DFT results

With r2SCAN, we obtain for InCoF6 (R-3) (remark: doubtful: the run may have ended in a false, metastable or unconverged electronic or spin state) a lowest optical-branch frequency at the BZ center (negative for an imaginary mode) of -828.7 1/cm.

With r2SCAN, we obtain for A15 Cr₃Si a lowest optical-branch frequency at the BZ center (negative for an imaginary mode) of 221.7 1/cm.

Calculations on MnNi₂ (C2/m) with r2SCAN (remark: not the ground state) yield a lowest optical-branch frequency at the BZ center (negative for an imaginary mode) of 161.0 1/cm.

Calculations on MgCuAl (I4mm) with HSE12s yield a lowest optical-branch frequency at the BZ center (negative for an imaginary mode) of 175.1 1/cm.

With LDA, we obtain for D022 NbAl₃ (I4/mmm) a lowest optical-branch frequency at the BZ center (negative for an imaginary mode) of 174.2 1/cm.

With PBEsol, we obtain for ordered Cd₀.₈Hg₀.₂Se₀.₂Te₀.₈ (I-4) (-2.4% [110] uniaxial strain) a lowest optical-branch frequency at the BZ center (negative for an imaginary mode) of 31.96 1/cm.

Calculations on Y₂C₃N₆ (C2/m) (biaxial ε∥ = -3%, (001) plane) with PET-OMAD-S (machine-learned potential) yield a lowest optical-branch frequency at the BZ center (negative for an imaginary mode) of 112.4 1/cm.

Calculations on HfSeTe (P3m1) (at 3 gigapascals) with rVV10 yield a lowest optical-branch frequency at the BZ center (negative for an imaginary mode) of 90.09 1/cm.

Calculations on Al5N2P2Sb (R3m) (+0.75% uniaxial strain along [11-20]) with PBEsol yield a lowest optical-branch frequency at the BZ center (negative for an imaginary mode) of 41.38 1/cm.

Calculations on BAl₃P₂Sb₂ (Cm) with PET-OMat-S (machine-learned potential) yield a lowest optical-branch frequency at the BZ center (negative for an imaginary mode) of 54.76 1/cm.

Calculations on ZrIrCu (Cmcm) (at 15 gigapascals) with HSE06 yield a lowest optical-branch frequency at the BZ center (negative for an imaginary mode) of 92.56 1/cm.

Calculations on ordered InAs₀.₂₅Sb₀.₇₅ (Pmm2) with r2SCAN yield a lowest optical-branch frequency at the BZ center (negative for an imaginary mode) of 39.98 1/cm, an orientation-averaged phonon thermal conductivity at 300 K of 11.09 W/(m·K) and a direction-averaged lattice contribution to the thermal conductivity at 300 K with every element isotopically pure of 11.12 W/(m·K).

With PBEsol, we obtain for InGeSb₂ (R-3m) (in the InSnSb₂ lattice) a lowest optical-branch frequency at the BZ center (negative for an imaginary mode) of 66.10 1/cm.

Calculations on WPt2Cu (P4/mmm) with PBEsol yield a lowest optical-branch frequency at the BZ center (negative for an imaginary mode) of 101.0 1/cm, a basal-plane ρe-ph at 300 K of 9.648 μΩ-cm, a c-axis ρe-ph at 300 K of 10.34 μΩ-cm, an electron-phonon coupling strength λ of 0.298 and an electronic MFP λe (T = 300 K) of 13.24 nm.

Calculations on WHfS₄ (P-6m2) with HSE06+D3(BJ) yield a lowest optical-branch frequency at the BZ center (negative for an imaginary mode) of 26.86 1/cm.

Calculations on Ca₂CoO₃ (Immm) with CHGNet 0.3.0 (machine-learned potential) yield a lowest optical-branch frequency at the BZ center (negative for an imaginary mode) of 75.19 1/cm.